Simulation summary

| compound | space group | case | method | remark | result |
|---|---|---|---|---|---|
| an adlayer of atomic Cl on Rh(111) | - | 1.01 nm² cell | rev-vdW-DF2 | - | work function Φ at 8.9 nm⁻² 6.05 eV; layer-averaged Bader charge of the adsorbates at a surface density of 8.9 nm⁻² -0.34 e; work function Φ at 10.9 nm⁻² 6.06 eV; layer-averaged Bader charge of the adsorbates at a surface density of 10.9 nm⁻² -0.30 e; work function Φ at 11.9 nm⁻² 6.02 eV; layer-averaged Bader charge of the adsorbates at a surface density of 11.9 nm⁻² -0.29 e |
| rhodium monosilicide | P2_13 | free-standing wire, 0.84 nm across and running along [100],, 20 atoms per repeat, as Rh10Si10 | RPBE on rescaled r2SCAN geometries | this method missed its lab check on elements' work functions | WF 4.54 eV |
| ruthenium metal | P6_3/mmc | free-standing (0001) slab, 1.07 nm thick,, 5 atomic layers | RPBE on rescaled r2SCAN geometries | this method missed its lab check on elements' work functions | WF 4.74 eV |
| adsorbed OH on the N/Ti-terminated (100) surface of TiN | - | 1.07 nm² cell | rev-vdW-DF2 | - | work function Φ at 0.9 nm⁻² 3.42 eV; layer-averaged Bader charge of the adsorbates at a surface density of 0.9 nm⁻² -0.60 e; work function Φ at 3.7 nm⁻² 4.47 eV; layer-averaged Bader charge of the adsorbates at a surface density of 3.7 nm⁻² -0.55 e; work function Φ at 5.6 nm⁻² 4.80 eV; layer-averaged Bader charge of the adsorbates at a surface density of 5.6 nm⁻² -0.54 e |
| Au(110) substrate with a pseudomorphic Pd coating | - | 3 monolayers | r2SCAN+rVV10 | - | work function (WF) 4.82 eV; shortest adlayer–Au(substrate) interatomic distance, first adlayer 2.77 Å; mean Bader charge per first-layer atom 0.06 e; size of the outermost atomic layer's Hirshfeld spin moment, per atom 0.41 μ_B; d-band center of the top layer relative to the Fermi level -1.67 eV |
| an adlayer of CHC on Co/Si-terminated CoSi2(110) | - | 1.21 nm² cell | rev-vdW-DF2 | - | work function Φ at 0.8 nm⁻² 4.89 eV; layer-averaged Bader charge of the adsorbates at a surface density of 0.8 nm⁻² -1.50 e; work function Φ at 3.3 nm⁻² 4.35 eV; layer-averaged Bader charge of the adsorbates at a surface density of 3.3 nm⁻² -1.52 e; work function Φ at 4.9 nm⁻² 4.16 eV; layer-averaged Bader charge of the adsorbates at a surface density of 4.9 nm⁻² -1.32 e |
| atomic O adlayer on the Ni/Si-terminated NiSi(010) surface (b < a < c) | - | 1.16 nm² cell | rev-vdW-DF2 | the surface itself rearranges; at best metastable in rev-vdW-DF2; may be far too high, as forms that rebuild the surface were set aside | work function Φ at 17.3 nm⁻² 6.16 eV; layer-averaged Bader charge of the adsorbates at a surface density of 17.3 nm⁻² -1.48 e |
| adsorbed CH2CHCH2 on the Al/Co-terminated (110) surface of CoAl | - | 0.91 nm² cell | rev-vdW-DF2 | - | work function Φ at 4.4 nm⁻² 3.82 eV; layer-averaged Bader charge of the adsorbates at a surface density of 4.4 nm⁻² -0.58 e; work function Φ at 6.6 nm⁻² 4.21 eV; layer-averaged Bader charge of the adsorbates at a surface density of 6.6 nm⁻² -0.52 e |
| ruthenium monoaluminide | Pm-3m | free-standing (100) slab, 3.13 nm thick,, 21 atomic layers, both faces Al-terminated | PBEsol on rescaled r2SCAN geometries | this method missed its lab check on elements' work functions | WF 3.24 eV |
| pseudomorphic W on bare TiN(100) | - | 2 monolayers | r2SCAN+rVV10 | - | work function (WF) 4.29 eV; shortest adlayer–N(substrate) interatomic distance, first adlayer 2.11 Å; mean Bader charge per first-layer atom 0.09 e; size of the outermost atomic layer's Hirshfeld spin moment, per atom 0.00 μ_B; d-band center of the top layer relative to the Fermi level 0.20 eV |
| IrAl | Pm-3m | free-standing (111) slab, 3.03 nm thick,, 35 atomic layers, both faces Al-terminated | PBEsol on rescaled r2SCAN geometries | this method missed its lab check on elements' work functions | WF 4.76 eV |
| coherent epitaxial Ir layer on the clean WC(0001) surface with W as the outermost substrate layer | - | 3 monolayers | r2SCAN+rVV10 | - | work function (WF) 5.45 eV; shortest adlayer–W(substrate) interatomic distance, first adlayer 2.69 Å; mean Bader charge per first-layer atom -0.44 e; size of the outermost atomic layer's Hirshfeld spin moment, per atom 0.00 μ_B; d-band center of the top layer relative to the Fermi level -1.98 eV |